DFT results

At the LDA on r2SCAN+rVV10 geometries level, a free-standing (001) slab of polar orthorhombic (Pca21) ZrO2 with 6 cation layers (polar axis c, with 2 × (O added as a peroxide) on each face per 27 Å² cell, faces named by its polarization as cut) (remark: not checked against measurements) shows a bulk energy of the parent phase with respect to monoclinic P21/c bulk of 40.1 meV per cation.
According to HSE06 on r2SCAN+rVV10 geometries, a T-phase (P42/nmc) Hf0.5Zr0.5O2 (101) film with 3 layers of metal ions and vacuum on both sides (pristine surface, alternating planes of hafnium and zirconium, indexed using lattice parameters 3.6, 3.6 and 5.2 Å) (remark: not checked against measurements) has a bulk energy of the parent phase with respect to monoclinic P21/c bulk of 124.8 meV per cation.
At the one-shot HSE06 on r2SCAN+rVV10 orbitals and geometries level, a free-standing (101) film of 7 cation layers cut from polar orthorhombic (Pca21) HfO2 (polar axis c, bare) (remark: not checked against measurements) shows a bulk energy of the parent phase with respect to monoclinic P21/c bulk of 71.9 meV per cation.